CeCu2Si2, (100) thin film, thickness of about 8 Å, with substitution of the outermost Ce by Y / DFT-HSE06 / WF: 4.29 eV
Pt4NiGa(010) (#65), t_film = 11.1 Å / BLYP / WF: 5.01 eV
MnAgZn (P4/nmm), (110) surface, 3.9 Å film / optPBE-vdW / WF: 4.60 eV
Sc2Ti2Sn2N(001) (#139), t_film = 22.1 Å / DFT-HSE06 / WF: 3.50 eV